{"compound": "Ti at the Σ9 (114)[1-10] symmetric tilt grain boundary in fcc Rh", "system": "0.82 solute atoms per nm²", "method": "RPBE", "remark": "the same calculation in r2SCAN missed its lab check", "most negative segregation energy among the sites, from the most stable site in bulk Rh (negative = attractive) [eV]": -0.28}